DFT results

rutile palladium(IV) oxide was studied in DFT-r2SCAN, where its net magnetization equals 0.05 μB/atom.

Within DFT-r2SCAN, LiCdNp2O8 (C2/m, monoclinic) is found to have a net magnetization of 0.08 μB/atom.

KRuIO6 (P312, trigonal) was studied in DFT-r2SCAN, where its net magnetization equals 0.22 μB/atom.

Within DFT-r2SCAN, Ti5AgGa3 (P63/mcm) is found to have a net magnetization of 0.16 μB/atom.